DFT results

[PBEsol+SOC] HfCo6Zn5 in Cmmm, (010) surface, 6.1 Å film: specific surface energy = 2.1 J/m2
[r²SCAN+rVV10] Br2 Cr1 F1 In1 in P4/mmm, no. 123, neutral In-on-Cr antisite (In_Cr), 30 atoms/cell (remark: doubtful): spin polarisation near the Fermi level = 64.16 %
[HSEsol] Pt2Au in I4/mmm: calculated bandgap = 0.0 eV
[r2SCAN] Fe-Pt compound FePt4 in I4/m, no. 87, (110) face, 13.0 Å thin film: specific surface energy = 2.2 J/m2
[PBEsol] La-Pt-Al compound LaPt3Al2 in Cmcm, no. 63, (110) face, 6.3 Å thin film: E_vac − EF = 3.9 eV
[r2SCAN] Ti-Ga compound Ti3Ga in Pmmn, no. 59, (100) face, 9.2 Å thin film: density of states N(E) averaged over approximately EF ± 0.2 eV = 1.076 states/eV per atom
[PBEsol+D3] copper zinc silicon sulfide in Pmn21, no. 31, Au-for-Cu substitution (Au_Cu), with 25% gold: calculated largest energy gap near the Fermi level = 1.354 eV, calculated energy of the lowest unoccupied state relative to the highest occupied state = 1.354 eV [measured: undoped Cu2ZnSiS4 (orthorhombic, wurtzite-derived, Pmn21): band gap 2.94 eV]
[HSE06] VNbW2O10 (vanadium niobium tungsten oxide) in P4mm, no. 99, neutral vacant O site (Va_O) (next to 1 Nb), 28 atoms/cell (remark: doubtful): calculated largest energy gap near the Fermi level = 1.849 eV, total spin magnetic moment of the cell = 2 μ_B